Calculated properties

Q: What does r²SCAN give for an O atom (bonded to 1 In and 2 Ga; 2.80 Å from the defect) at an O vacancy (charge +2; the missing O was bonded to 1 In, 2 Ga and 1 Zn; nearest metals Ga at 2.3 Å, In at 2.4 Å, Ga at 2.5 Å, Ga at 2.8 Å and Zn at 2.9 Å) in amorphous InGaZnO4 (remark: such values missed their lab check; a learned potential made the glass)?
A: The ¹⁷O quadrupolar coupling constant C_Q is 5.81 MHz and the ηQ is 0.07.